First-principles data

According to MACE-MPA-0 (machine-learned potential), LaCuSb (space group I41md, #109) has a lowest optical phonon at the zone centre (negative if imaginary) of 46.93 cm⁻¹. At the r2SCAN level, MgCdS2 (space group P3m1, #156) (-3% strain along [1-100], no Poisson relaxation) shows a lowest optical phonon at the zone centre (negative if imaginary) of 58.28 cm⁻¹.